First-principles data

Compound; Symmetry; Functional; Result
Hf2SrBaO6; Imm2; hybrid DFT (HSE06); calculated band-gap energy 5.52 eV
Bi2MgLi4; I212121; DFT-PBE; volume 22.5 Å3/atom
GaCo4Mn2P; I41/amd; DFT (r2SCAN); volume 11.1 Å3/atom
SCl3; P-1; r²SCAN+D4; net magnetization 0.00 Bohr magnetons per atom
GaAuY; P63/mmc; DFT (r2SCAN); "crystal density 9.46 g/cm^3; cohesion energy 4.35 eV/atom; N(E_F) 0.40 per eV per atom"
CrLaLi3N3; R-3; r²SCAN+rVV10; net magnetization 0.00 Bohr magnetons per atom
ilmenite-type SnMgO3; -; r²SCAN+rVV10; volume 11.2 Å3/atom
Al2Pd6Si; P-62m; DFT (r2SCAN); E_f -0.76 eV/atom
La8P3I9; C2/m; r²SCAN+rVV10; volume 36.2 Å3/atom
DySF; Pnma; DFT-PBE; volume 17.0 Å3/atom
Mn4Ni3Cu3Al2; P-6m2; DFT (r2SCAN); "crystal density 6.90 g/cm^3; cohesion energy 4.08 eV/atom; N(E_F) 0.51 per eV per atom"
Ba2LaO6As; Amm2; hybrid DFT (HSE06); "calculated minimum vertical gap between the valence and conduction bands 4.44 eV; crystal density 5.60 g/cm^3; E_hull (compound itself excluded from the hull) 111 meV per atom"